First-principles data

InAl3N4 [Cm], start: r²SCAN, carriers: holes / G₀W₀@r2SCAN, with spin-orbit coupling where it matters, at 300 K / hole DOS effective mass (G0W0) 2.32 m_0
Hf2TiN2 [R-3m] / r2SCAN / bulk modulus 214 GPa
NdScSi [I4/mmm] / r2SCAN / bulk modulus 72 GPa
HfZrO4 [P2_1] / HSE06 / calculated minimum direct band gap 5.85 eV